Calculated properties

With r²SCAN, we obtain for Mg2YTaO6 (magnesium yttrium tantalum oxide) (P4/mmm, No. 123) a mean electron effective mass of 0.31 electron masses. With GGA-PBEsol, we obtain for Ge2N4Si (Cc, No. 9) a mean electron effective mass of 0.30 electron masses. With LDA, we obtain for an ultrathin sheet of PbO (lead oxide) (biaxially strained in plane by +1.5%) a mean electron effective mass of 0.38 electron masses. With GGA-PBEsol, we obtain for K3Sb2Cl9 (P321) (+3% biaxial strain in the (0001) plane) a mean electron effective mass of 0.90 electron masses. Calculations on an ultrathin sheet of Mo2SSe3 (biaxially strained in plane by -1.5%) with rSCAN yield a mean electron effective mass of 0.62 electron masses. With GFN1-xTB (tight binding), we obtain for beta-Si3N4 (P63/m) (+2% biaxial strain in the (10-10) plane) (remark: doubtful) a mean electron effective mass of 1.37 electron masses. When Si3N4 (amorphous) is measured, the electron mass is 0.5 m_e (film, approximate value). With PW91, we obtain for MgNiO2 (magnesium nickel oxide) (R-3m, No. 166) (-1.2% isotropic strain within the (0001) plane) a mean electron effective mass of 1.90 electron masses. Calculations on PbAl2ZrO6 (lead aluminum zirconium oxide) (R32, No. 155) with GGA-PBEsol yield a mean electron effective mass of 1.32 electron masses.